Simulation summary

crystal & space group & case & expt. & method & remark & result \\
\hline
Cu1 O2 Sm1 & R-3m & - & - & DFT-HSE06 & - & magnetic moment per atom 1.25 μ_B/atom \\
pyrite-type GeN2 & Pa-3 & -0.5% biaxial strain in the (001) plane & - & DFT-PBEsol & - & electron effective mass 0.51 m₀ \\
Fe2Rh5Pt & I4/mmm & - & - & DFT-r2SCAN & - & volume 13.7 Å³ per atom \\
In1 Mg5 Ni1 & P4/mmm & - & - & DFT-PBEsol & - & DOS within ~0.2 eV of E_F 0.397 states/eV per atom \\
Pb3 Si2 Sn5 & Imm2 & -4.5% biaxial strain in (010), no Poisson relaxation & - & SevenNet-0 (machine-learned potential) & doubtful: it relaxed to a cell whose proportions differ from the given one's by over 8% & strain energy 41.13 meV per atom; mean in-plane normal stress in the tension-positive convention -4.557 GPa \\
Cu1 Pd1 Rh6 & C2/m & - & - & MACE-MPA-0 (machine-learned potential) & without LO-TO splitting & ω_max(Γ) 202 1/cm \\
Ni7 Ta1 & P-6m2 & - & - & DFT-HSE06 & - & volume 11.2 Å³ per atom \\
gamma-bismuth stannate & - & uniaxial strain ε = +1% along [110] & - & PET-MAD-S 1.6+D3(BJ) (machine-learned potential) & - & strain energy 0.836 meV per atom; longitudinal stress in uniaxial tension (+) or compression (−) 1.957 GPa \\
V2WSi6 & C222 & -1% uniaxial strain along [001] & - & MACE-MPA-0 (machine-learned potential) & - & strain energy 1.722 meV per atom; longitudinal stress in uniaxial tension (+) or compression (−) -4.333 GPa \\
ordered BaMgAl0.25Ga0.75 & I4mm & uniaxial strain ε = +0.75% along [110] & - & DFT-r2SCAN & - & lattice parameter a 6.877 angstrom; c-axis lattice parameter 15.74 angstrom; mass per unit volume 3.939 g cm⁻³; mean NN distance 3.108 angstrom; shortest bond length from Mg to its first coordination sphere 2.853 angstrom; longest Mg bond length in the first coordination shell 2.915 angstrom \\
Al5 Co1 Nb1 Ru5 & I-4m2 & - & - & DFT-PBEsol & - & volume 13.3 Å³ per atom \\
K1 Li1 P1 Rb1 & P63mc & - & - & DFT-HSE06 & - & mass per unit volume 2.158 g cm⁻³; mean NN distance 3.040 angstrom; lattice parameter a 4.795 angstrom; c-axis lattice parameter 12.56 angstrom; average distance from the Li site to its 3 nearest neighbors 2.768 angstrom \\
Au1 Sb1 Sn1 & R-3m & - & - & DFT-PBEsol & - & volume 25.6 Å³ per atom \\
Au8 In5 Ni1 & Amm2 & - & - & DFT-PBEsol & - & E_form -0.10 eV per atom \\
C2H6Hg & P21/c & at 2 GPa & - & rVV10 & - & hole conductivity effective mass (directional harmonic mean) 1.607 m₀ \\
4H-ZnS & P63mc & started as P63mc & ZnS (wurtzite, P63mc): size of the birefringence = 0.004 (single crystal, at 1400 nm); ZnS (zincblende, F-43m): electronic permittivity = 5.14, refractive index = 2.25 (at 10600 nm) & DFT-r2SCAN & - & softest optical mode frequency at q = 0 (negative if unstable) 57.14 1/cm; direction-averaged optical dielectric constant 5.409; isotropically averaged refractive index n(λ → ∞) 2.326; birefringence (n_e − n_o) 0.011 \\
NbMnNi2 & I4/mmm & spins parallel & - & DFT (LDA) & - & DOS within ~0.4 eV of E_F 0.876 states/eV per atom; spin polarisation of the electronic states near the Fermi level -5.81 %; highest spin moment of any atom 1.780 μB \\
C3 Ge1 Pb8 & P3m1 & (0001)-plane biaxial strain: +0.5% & - & r2SCAN+rVV10 & - & out-of-plane strain normal to (0001) -0.146 % \\
Ag5 Sb1 Se4 & C2/m & - & - & DFT-PBEsol & - & volume 21.3 Å³ per atom \\
Ag1 Ba1 Na1 Se2 & Cmme & - & - & DFT-PBEsol & without LO-TO splitting & ω_max(Γ) 322 1/cm \\
Al3P2As & C2/m & C2/m order & - & rVV10 & doubtful: it includes the strain energy of another functional's geometry & E_form -0.23 eV per atom \\
Cd1 Ge1 O4 Zn1 & P2/m & - & - & DFT-r2SCAN & - & volume 10.7 Å³ per atom \\
Al9 Co1 Nb1 Ru1 & R3 & - & - & PET-OMat-S (machine-learned potential) & - & volume 15.1 Å³ per atom \\
Cs2 F4 Sr1 & I4/mmm & - & - & vdW-DF-cx & - & volume 23.9 Å³ per atom \\